DFT results

DFT-r2SCAN predicts that Ta₂NbHfGe₂ [Cmcm] (at 2.5 GPa) has a longest Hf–X distance (X = first-shell neighbor) of 2.756 Å and a volume strain εV of -1.380 %. DFT-r2SCAN predicts that Al₅Hf [Cmmm] (under uniaxial strain of +1% in the [001] direction) has a longest Hf–X distance (X = first-shell neighbor) of 2.927 Å and an average lateral strain of -0.388 %. rVV10 predicts that ordered Hf₀.₅Ti₀.₅SeTe [P2/m] (under uniaxial strain of -2% in the [010] direction) has a longest Hf–X distance (X = first-shell neighbor) of 2.899 Å and an average lateral strain of 0.655 %. DFT-r2SCAN predicts that ZrHf₂Sc₉ [Immm] (under uniaxial strain of -0.75% in the [010] direction) has a longest Hf–X distance (X = first-shell neighbor) of 3.266 Å and an average lateral strain of 0.289 %. DFT-r2SCAN gives SrHfO3 [Cmcm] (-1.5% biaxial strain in the (010) plane) a longest Hf–X distance (X = first-shell neighbor) of 2.087 Å and a strain perpendicular to the (010) plane of 1.286 %. DFT-r2SCAN predicts that V₄CoTiHf₂Ge₄ [Amm2] (at 5 GPa) has a longest Hf–X distance (X = first-shell neighbor) of 2.633 Å and a volume strain εV of -3.119 %. DFT-r2SCAN gives ordered Hf₀.₅Zr₀.₂₅Ti₀.₂₅O₂ [Cmm2] ((001) plane strained biaxially by +2.4%) a longest Hf–X distance (X = first-shell neighbor) of 2.147 Å and a strain perpendicular to the (001) plane of -1.380 %. DFT-r2SCAN predicts that HfGe2 [Cmcm] (-0.75% biaxial strain in the (001) plane) has a longest Hf–X distance (X = first-shell neighbor) of 3.100 Å and a strain perpendicular to the (001) plane of 0.484 %. DFT-r2SCAN gives Hf2ZrTi3N6 [C2/m] (+1.6% uniaxial strain along [100]) a longest Hf–X distance (X = first-shell neighbor) of 2.233 Å and an average lateral strain of -0.393 %.